Simulation summary

## Cr3Fe2N in P41212
r2SCAN meta-GGA results
d_NN(Cr–N): 1.97 angstrom
smallest iron–iron separation d_min: 2.36 angstrom

## V₂Pb₂O₇ in P2₁/c
r2SCAN meta-GGA results
d_NN(V–O): 1.66 angstrom
d_NN(Pb–O): 2.36 angstrom

## NpAg₃Cl₇ in Cm
r2SCAN+U results
d_NN(Ag–Cl): 2.48 angstrom
d_NN(Np–Cl): 2.61 angstrom

## Hg2TeS in I-42d
r2SCAN+rVV10 results
d_NN(Hg–S): 2.57 angstrom
d_NN(Hg–Te): 2.82 angstrom

## LaMg2Zn2In2 in R-3m
r2SCAN meta-GGA results
d_NN(Zn–In): 2.69 angstrom
d_NN(Mg–In): 3.01 angstrom
d_NN(La–Zn): 3.28 angstrom

## RbGaSe₂O₇ in R-3m
r2SCAN meta-GGA results
d_NN(Se–O): 1.61 angstrom
d_NN(Ga–O): 1.91 angstrom
d_NN(Rb–O): 3.13 angstrom

## AlCl₃·6H₂O in R-3c
r2SCAN+rVV10 results
d_NN(O–H): 0.99 angstrom
d_NN(Al–O): 1.88 angstrom
d_NN(H–Cl): 2.02 angstrom

## PuO₂H in P2₁/m
r2SCAN+U results
d_NN(O–H): 0.96 angstrom
d_NN(Pu–O): 2.36 angstrom

## La3RhCu in P21/c
r2SCAN meta-GGA results
smallest copper–copper separation d_min: 2.75 angstrom
d_NN(La–Rh): 2.78 angstrom
d_NN(La–Cu): 2.92 angstrom

## NbCrNi in Amm2
r2SCAN meta-GGA results
smallest chromium–chromium separation d_min: 2.36 angstrom
smallest nickel–nickel separation d_min: 2.36 angstrom
d_NN(Cr–Ni): 2.40 angstrom
d_NN(Nb–Ni): 2.82 angstrom
d_NN(Nb–Cr): 2.83 angstrom

## YCeO₂Te in I4mm
r2SCAN meta-GGA results
d_NN(Y–O): 2.26 angstrom
d_NN(Ce–O): 2.34 angstrom
d_NN(Y–Te): 3.48 angstrom

## C₁₆H₁₀N₄ in C2
r2SCAN+rVV10 results
d_NN(C–H): 1.08 angstrom
d_NN(C–N): 1.31 angstrom
smallest carbon–carbon separation d_min: 1.37 angstrom